Calculated properties

When Hᵢ–W_Hf in hafnium zirconate (HfZrO₄) (Pc) (polar orthorhombic phase, Hf and Zr in alternate (001) planes, charge -1, spin 1, about C1 symmetry, nucleus: Zr with 7 O at 2.04 to 2.26 Å, 3.41 Å from the atom with the most spin) is calculated with DD-PBE0 on HSE06 geometries (remark: hardly checked against measurements for such a metal; the isotropic part lacks core polarization), the ⁹¹Zr anisotropic hyperfine coupling constant b (A∥ = a + 2b) is -0.44 MHz.

When Cr on Zr's site in monoclinic ZrO2 (P21/c) (charge +1, spin 1/2, about C1 symmetry, nucleus: Zr with 7 O at 2.03 to 2.30 Å, 3.13 Å from the atom with the most spin) is calculated with PBEsol on HSE06 geometries (remark: hardly checked against measurements for such a metal; the isotropic part lacks core polarization), the ⁹¹Zr anisotropic hyperfine coupling constant b (A∥ = a + 2b) is -2.46 MHz.